Calculated properties

Zn2TaN3 (Cmc2_1), (100)-oriented surface, 14.6 Å thin film by HISS -> calculated minimum direct band gap 4.230 eV